First-principles data

Within PBE0-D3(BJ)//ωB97X-D3(BJ), the gas-phase dissociative ionization e⁻ + C2HF5 → C2F5⁺ + H + 2 e⁻ (parent molecule: pentafluoroethane) is found to have a thermochemical threshold energy at 0 K of 13.47 eV.
Within PBE0-D3(BJ)//ωB97X-D3(BJ), the gas-phase dissociative electron attachment e⁻ + TiCp(NMe2) → Ti(NMe2) + Cp⁻ (remark: not checked against measurements; a ground state's spin is unsure) is found to have a thermochemical threshold energy at 0 K of 2.52 eV.
A surface Ru atom (bonded to 9 Ru, and to Cl of the adsorbate; 1.2 Å below the adsorbate-free surface's top heavy atom) beside intact adsorbed SiMe2Cl2 on Ru(0001) surface with a 1/4 ML p(2×2) oxygen adlayer in hcp hollow sites (adsorbed at an areal density of 0.99/nm²) was studied in RPBE ΔSCF on r2SCAN+rVV10 geometries (remark: its lab check passed, but had no case like this; at best metastable, as a reacted form is lower), where its core-level Ru 3d5/2 binding energy (from the Fermi level, calibrated to one measured line) equals 279.62 eV and its core-level Ru 3d5/2 binding-energy shift (relative to the substrate's own line) equals -0.37 eV.
The reaction O-H* + Ru(chd)(CO)3 → O-Ru(CO)3(chd·H)* (Ru(chd)(CO)3 = tricarbonyl(1,3-cyclohexadiene)ruthenium) at a full inhibitor layer of trimethoxy(propyl)silane (bound by Si(nPr)(OMe)3 + H* → SiC5H13O2* + CH4O; 2.8 per nm²), less one molecule per cell, on amorphous SiO2 with 4.1 OH per nm² (1.45 nm² cell) was studied in r2SCAN+rVV10 (remark: one patch of a glass that a learned potential made; the slab has a lower form), where its Bader charge of the reacting Ru atom at the transition state equals 0.98 e and its Bader charge of the reacting C atom at the transition state equals 0.01 e.